Computed values

La2Cu2AlGa5 (Amm2), +1.2% uniaxial strain along [001]
functional: r2SCAN meta-GGA
longest Al bond length in the first coordination shell: 2.667 angstrom
average strain perpendicular to the loading direction: -0.409 %

GaAl<sub>4</sub>AsSb<sub>4</sub> (Imm2, no. 44), under an applied pressure of 4 GPa
functional: r2SCAN meta-GGA
longest Al bond length in the first coordination shell: 2.626 angstrom
relative volume variation: -5.866 %

Y<sub>4</sub>PtAl<sub>3</sub> (Pmm2, no. 25), -4.5% biaxial strain parallel to (010)
functional: r2SCAN meta-GGA
longest Al bond length in the first coordination shell: 3.024 angstrom
out-of-plane strain ε<sub>⊥</sub> for the (010) orientation: 3.904 %

Al<sub>6</sub>Te<sub>7</sub>Se (Pm, no. 6), under an applied pressure of 1 GPa
functional: r²SCAN+D3(BJ)
longest Al bond length in the first coordination shell: 3.244 angstrom
relative volume variation: -3.508 %

Al<sub>2</sub>PAs (R3m, no. 160), -2.4% biaxial strain parallel to (10-10)
functional: HSE06 hybrid DFT
longest Al bond length in the first coordination shell: 2.421 angstrom
out-of-plane strain ε<sub>⊥</sub> for the (10-10) orientation: 1.638 %

Ga<sub>2</sub>AlP<sub>3</sub> (Cm, no. 8), +1% biaxial strain parallel to (010)
functional: r2SCAN meta-GGA
longest Al bond length in the first coordination shell: 2.394 angstrom
out-of-plane strain ε<sub>⊥</sub> for the (010) orientation: -0.524 %

Al₈GaInAs₄P₆ (Pm), (001) in-plane biaxial strain of +1.5%
functional: HSE06 hybrid DFT
longest Al bond length in the first coordination shell: 2.468 angstrom
out-of-plane strain ε<sub>⊥</sub> for the (001) orientation: -0.808 %

HfTiPd<sub>2</sub>Ni<sub>2</sub>Al<sub>2</sub> (Pmn2<sub>1</sub>, no. 31), -2% biaxial strain parallel to (001)
functional: r2SCAN meta-GGA
longest Al bond length in the first coordination shell: 3.184 angstrom
out-of-plane strain ε<sub>⊥</sub> for the (001) orientation: 3.429 %

CoGaAl<sub>2</sub> (Cmcm, no. 63), -3% biaxial strain parallel to (010)
functional: r2SCAN meta-GGA
longest Al bond length in the first coordination shell: 2.397 angstrom
out-of-plane strain ε<sub>⊥</sub> for the (010) orientation: 2.250 %

Rh<sub>5</sub>Al<sub>3</sub> (Cmmm, no. 65), +0.5% biaxial strain parallel to (001)
functional: r2SCAN meta-GGA
longest Al bond length in the first coordination shell: 3.223 angstrom
out-of-plane strain ε<sub>⊥</sub> for the (001) orientation: -0.461 %

CoNi<sub>3</sub>Al<sub>4</sub> (Pmmm, no. 47)
functional: r2SCAN meta-GGA
longest Al bond length in the first coordination shell: 2.490 angstrom

Ga<sub>4</sub>AlAs<sub>3</sub>Sb<sub>2</sub> (Imm2, no. 44), under an applied pressure of 2 GPa
functional: HSE06 hybrid DFT
longest Al bond length in the first coordination shell: 2.460 angstrom
relative volume variation: -2.878 %